Simulation summary

| compound | space group | case | method | remark | ionization energy [eV] |
|---|---|---|---|---|---|
| ordered AgBr0.5I0.5 | C2/m, #12 | (100) slab, d_slab = 19.2 Å | DFT (PBE) | doubtful: the cells may differ in a second way, such as a distortion that only some of them made, so their differences needn't come from the stated change | 5.1 |
| Hf3S4Se2 | C2/m, #12 | nanosheet, 2 monolayers | rev-vdW-DF2 | - | 6.1 |